- C8H12S4 (P-1, no. 2): HSE06+D3(BJ) average volume per atom 11.0 Å³ per atom
- CuFeCl3Br (P1): PET-OMat-S (machine-learned potential) average volume per atom 29.1 Å³ per atom